First-principles data

Within HSE06, O8PuSc2Y (Cmmm, no. 65) is found to have a computed band gap of 2.67 eV. Br4Sc (C2/m, no. 12) was studied in HSE06, where its computed band gap equals 3.08 eV. Within HSE06, H6PdRa2 (Cmce, no. 64) is found to have a computed band gap of 2.86 eV. AuLiS (Fddd, no. 70) was studied in HSE06, where its computed band gap equals 2.22 eV. Ba2Cs3Se6U (C2/m, no. 12) was studied in r2SCAN+rVV10, where its computed band gap equals 1.42 eV. Au4BaSn (C2/m, no. 12) was studied in HSE06, where its computed band gap equals 0.00 eV. Within HSE06, WCr4 (I4/m) is found to have a computed band gap of 0.00 eV. Within HSE06, B3Ba3GdO9 (R-3, no. 148) is found to have a computed band gap of 6.31 eV. Within HSE06, KO4Rb2Tc (I-4, no. 82) is found to have a computed band gap of 2.22 eV. Within HSE06, Tb6PuO12 (R-3) (remark: 4f levels left out) is found to have a computed band gap of 2.72 eV. Within HSE06, K2CeBiS4 (P2/m) is found to have a computed band gap of 2.75 eV. Within GW (G0W0 from r2SCAN), α-quartz-type GaAsO4 (P3121) is found to have a computed band gap of 6.64 eV. Li2MoBr6 (R-3) was studied in HSE06, where its computed band gap equals 0.96 eV. Cd4O5Sr (I4/m, no. 87) was studied in HSE06, where its computed band gap equals 1.64 eV. Within r2SCAN, P5Sc (P21/m, no. 11) is found to have a computed band gap of 0.44 eV. La2O4 (Amm2, no. 38) was studied in HSE06, where its computed band gap equals 4.15 eV. Ir2RhZr4 (R-3m, no. 166) was studied in r2SCAN, where its computed band gap equals 0.00 eV. AgK3Se4 (Immm, no. 71) was studied in HSE06, where its computed band gap equals 0.10 eV. Within HSE06, N2ScV (P63/mmc, no. 194) is found to have a computed band gap of 0.55 eV. Fr3VCl6·4H2O (Immm, no. 71) was studied in r2SCAN+U, where its computed band gap equals 2.00 eV. BaMnSe3Sr (Pnma, no. 62) was studied in r2SCAN+rVV10, where its computed band gap equals 1.85 eV. Within HSE06, Na4Au2AsP (Amm2) is found to have a computed band gap of 0.78 eV. Within r2SCAN, Mn11Ge8 (Pnma) is found to have a computed band gap of 0.00 eV. C15H13ClO4 (P-1, no. 2) was studied in r2SCAN+rVV10, where its computed band gap equals 2.71 eV.